| Formula | Space group | Functional | Remark | Formation enthalpy [eV/atom] | observed |
|---|---|---|---|---|---|
| Al2GaGe3P3S3 | P31m, #157 | DFT-LDA | - | -0.4 | - |
| In4IrPtSr2 | Amm2, #38 | GGA-PBEsol | - | -0.6 | - |
| BiCu2In4SbTe4 | C222, #21 | HSE06 hybrid DFT | - | -0.3 | - |
| AuIn2 | P4/mmm, #123 | LAK | - | -0.2 | AuIn2 (Fm-3m): formation enthalpy -18 kcal/mol (298.15 K) |
| In3N2P | P31m | GGA-PBEsol | - | 0.1 | - |
| Li2RbPS4 | I-42m | BLYP | doubtful: it includes the strain energy of another functional's geometry | -1.0 | - |
| FeNbO4 | F222 | GGA-PBEsol | - | -2.1 | - |
| Ir2Ni | Immm | RPA@r²SCAN | - | 0.0 | - |
| Ga3LaPd | I4mm, #107 | HSE06 hybrid DFT | - | -0.9 | - |
| AgCaSb | F-43m, #216 | HSE06 hybrid DFT | - | -0.7 | - |
| Mg2TiZn6 | P6/mmm, #191 | vdW-DF | - | -0.2 | - |
| RhTi2Zr | P4/mmm, #123 | GGA-PBEsol | - | -0.4 | - |
| BaCa2O3 | Immm, #71 | MS1 | - | -2.8 | - |
| N2Sc3 | R-3m, #166 | PBEsol+SOC | doubtful: it includes the strain energy of another functional's geometry | -1.7 | - |
| CuNb2Sb3 | P-4m2, #115 | PET-OMat-S (machine-learned potential) | - | -0.2 | - |
| AgAl2Cu2 | P3m1, #156 | GGA-PBEsol | - | -0.1 | - |